Calculated properties

1. As2Ba2Bi in Cmmm: r²SCAN+rVV10 real part of the dielectric function at 633 nm 6.0, imaginary part of the dielectric function at 633 nm 14
2. BaCeCuS2Se in Cmcm: r²SCAN+rVV10 electron band mass 0.76 m₀
3. Ta5Sb in Cmmm: r²SCAN plasma energy 3.90 eV, r.m.s. Fermi speed 4.00 ×10⁵ m/s, product of electrical resistivity ρ and carrier mean free path λ 14.6 ×10⁻¹⁶ Ω m², min. plasma freq. 3.23 eV, largest principal plasma frequency 4.65 eV, ρ_0λ along the best axis 10.7 ×10⁻¹⁶ Ω m²
4. AgInHfS4 in Imma: r²SCAN average Bader charge of Ag 0.49 e, average Bader charge of In 1.46 e, average Bader charge of Hf 2.29 e, average Bader charge of S -1.06 e
5. NO3Zr8 in C2/m: r²SCAN bulk modulus B_0 171 GPa
6. Al5GaNi6 in Cmmm: r²SCAN mean Ni Bader volume 16.7 Å3, mean Ga Bader volume 12.3 Å3, mean Al Bader volume 5.8 Å3
7. Br6Na4Sr in Cmcm: r²SCAN+rVV10 principal component of the electric field gradient at the strontium site 3.71 ×10²¹ V/m², (V_xx − V_yy)/V_zz at the Sr site 0.86, Sr NQCC (absolute value) 27.4 MHz, maximum strontium nuclear quadrupole resonance (NQR) frequency 4.28 MHz
8. HfRhIrSn in F-43m: r²SCAN average Bader charge of Hf 1.79 e, average Bader charge of Rh -0.85 e, average Bader charge of Ir -1.51 e, average Bader charge of Sn 0.58 e
9. KO4Rb6 in P6_3mc: r²SCAN+rVV10 heat of formation -1.11 eV per atom
10. Sr3Ag2Br8 in C2/m: r²SCAN+rVV10 mean atomic volume 33.3 Å^3/atom
11. B6LaMo2 in Immm: r²SCAN heat of formation -0.51 eV per atom
12. AlCoMnO4 in P4_122: r²SCAN+U mean atomic volume 9.8 Å^3/atom
13. Ca2AlNbO6 in P21/c: r²SCAN electron band mass 2.10 m₀
14. SnS (tin monosulfide) in P2_12_12_1: HSE computed E_g^dir 1.87 eV, computed E_g (with SOC) 1.71 eV, computed E_g^dir (with SOC) 1.80 eV [measured: SnS (orthorhombic distorted rocksalt): band gap = 1.1 eV; SnS (orthorhombic, Pnma): smallest direct gap = 1.3 eV (approximate)]
15. Sc2IrAu in P4/mmm: r²SCAN elastic tensor component C11 192 GPa, elastic tensor component C12 105 GPa, elastic tensor component C13 122 GPa, elastic tensor component C33 180 GPa, elastic tensor component C44 66.5 GPa, elastic tensor component C66 54.3 GPa
16. Sr4Al6O12(SO4) (strontium sulfoaluminate) in I-43m: r²SCAN average Bader charge of Sr 1.68 e, average Bader charge of Al 2.57 e, average Bader charge of S 3.99 e, average Bader charge of O -1.63 e
17. Ag2Cl6HgPb in R3: r²SCAN+rVV10 distance between the nearest mercury and chlorine atoms 2.63 Å, distance between the nearest silver and chlorine atoms 2.65 Å, distance between the nearest lead and chlorine atoms 2.83 Å
18. MoRu2V3 in P4/mmm: r²SCAN interband contribution to ε_2 at 0.5 eV 86, interband contribution to ε_2 at 0.75 eV 75, interband contribution to ε_2 at 1 eV 62, interband contribution to ε_2 at 1.25 eV 58, interband contribution to ε_2 at 1.5 eV 40, interband contribution to ε_2 at 2 eV 35
19. GaPd2Sc2 in C2/c: r²SCAN scandium 3d occupation number per atom 1.7, scandium 3d band centre (filled states only, Fermi level at zero) -2.03 eV, palladium 4d occupation number per atom 9.3, palladium 4d band centre (filled states only, Fermi level at zero) -3.59 eV, gallium 4s occupation number per atom 1.3, gallium 4s band centre (filled states only, Fermi level at zero) -6.73 eV
20. ikaite (CaCO3·6H2O): r²SCAN+rVV10 elastic tensor component C11 63.1 GPa, elastic tensor component C12 22.4 GPa, elastic tensor component C13 22.7 GPa, elastic tensor component C22 96.7 GPa, elastic tensor component C23 23.3 GPa, elastic tensor component C33 74.2 GPa
21. BaMgZn in C2/m: r²SCAN distance between nearest zinc atoms 2.60 Å, distance between the nearest magnesium and zinc atoms 2.74 Å, distance between the nearest barium and zinc atoms 3.36 Å
22. Nb3Si2 in P4/mbm: r²SCAN mean Nb Bader volume 15.3 Å3, mean Si Bader volume 16.7 Å3
23. Pt2ScSr in P4/mmm: r²SCAN heat of formation -1.06 eV per atom
24. C16H12ClNO3 in P-1: r²SCAN+rVV10 nitrogen 2p occupation number per atom 3.6, N 2p-band center vs. VBM (occupied states) -6.13 eV, chlorine 3p occupation number per atom 5.1, Cl 3p-band center vs. VBM (occupied states) -3.46 eV